First-principles data

According to r2SCAN+rVV10, Ca₂BiAt in R3̄m, rhombohedral has a mean Bader charge on calcium atoms of 1.42 e, a mean Bader charge on bismuth atoms of -1.98 e and a mean Bader charge on astatine atoms of -0.87 e.
According to DFT (r2SCAN), V6MoCr5 in Cmmm has a mean Bader charge on vanadium atoms of 0.49 e, a mean Bader charge on molybdenum atoms of -0.95 e and a mean Bader charge on chromium atoms of -0.39 e.
At the r2SCAN+rVV10 level, C₁₀H₁₇IO₅ in P2₁, monoclinic shows a mean Bader charge on carbon atoms of 0.43 e, a mean Bader charge on hydrogen atoms of 0.08 e, a mean Bader charge on oxygen atoms of -1.13 e and a mean Bader charge on iodine atoms of 0.03 e.
According to r2SCAN+rVV10, C₉H₁₀NO₁₂Pr in P1̄, triclinic has a mean Bader charge on nitrogen atoms of -1.33 e, a mean Bader charge on hydrogen atoms of 0.59 e, a mean Bader charge on praseodymium atoms of 2.38 e, a mean Bader charge on carbon atoms of 0.92 e and a mean Bader charge on oxygen atoms of -1.26 e.
At the DFT (r2SCAN) level, Y2Au6Zn in P-3m1 shows a mean Bader charge on yttrium atoms of 1.89 e, a mean Bader charge on gold atoms of -0.72 e and a mean Bader charge on zinc atoms of 0.52 e.
According to r2SCAN+U, FrNiO₂ in C2/m, monoclinic has a mean Bader charge on francium atoms of 0.88 e, a mean Bader charge on nickel atoms of 1.26 e and a mean Bader charge on oxygen atoms of -1.07 e.
At the DFT (r2SCAN) level, Y2PdCu4Ga3 in P-4m2 shows a mean Bader charge on yttrium atoms of 1.76 e, a mean Bader charge on palladium atoms of -0.77 e, a mean Bader charge on copper atoms of -0.50 e and a mean Bader charge on gallium atoms of -0.25 e.
According to DFT (r2SCAN), Y2Ag6Al in P-3m1 has a mean Bader charge on yttrium atoms of 1.73 e, a mean Bader charge on silver atoms of -0.74 e and a mean Bader charge on aluminum atoms of 1.00 e.
At the DFT (r2SCAN) level, Mg₉InSn₂ in P4/mmm, tetragonal shows a mean Bader charge on magnesium atoms of 1.18 e, a mean Bader charge on indium atoms of -3.52 e and a mean Bader charge on tin atoms of -3.55 e.
At the DFT (r2SCAN) level, Zr₅Ge₂Te in I4/mcm, tetragonal shows a mean Bader charge on zirconium atoms of 1.02 e, a mean Bader charge on germanium atoms of -1.70 e and a mean Bader charge on tellurium atoms of -1.70 e.
According to DFT (r2SCAN), SrZnIn₃ in Cmcm, orthorhombic has a mean Bader charge on strontium atoms of 1.39 e, a mean Bader charge on zinc atoms of -0.40 e and a mean Bader charge on indium atoms of -0.33 e.
According to DFT (r2SCAN), In₄GaSn₄ in P2/m, monoclinic has a mean Bader charge on indium atoms of 0.08 e, a mean Bader charge on gallium atoms of -0.04 e and a mean Bader charge on tin atoms of -0.07 e.